DFT results

r2SCAN on HSE06 geometries predicts that Pt at the Ga position in AsGa (charge -2, spin 1/2, about Cs symmetry, nucleus: As with 4 Ga at 2.45 to 2.48 Å, 6.26 Å from the atom with the most spin, mean of 2 alike) has a quadrupole coupling constant e²qQ/h of ⁷⁵As of -10.7 MHz and a net unpaired spin inside the atomic Voronoi polyhedron of 0.024 electrons.